First-principles data

## initially bare α-Al2O3(1-102), after adsorbing 4.1 HBr per nm², 1.22 nm² cell
r²SCAN+rVV10 results
remark: from a provisional projection
ICOHP(Br-Al), mean for added Br bonded to 1 Al: -5.80 eV
mean ICOBI per Br–Al bond, added Br with 1 Al neighbours: 0.71